Simulation summary

| formula | symmetry | case | theory | calculated energy gap between occupied and unoccupied states [eV] |
|---|---|---|---|---|
| InYSe$_{3}$ | R3c | V$_{Y}$ (q = 0), 30-atom cell | MVS | 0.658 |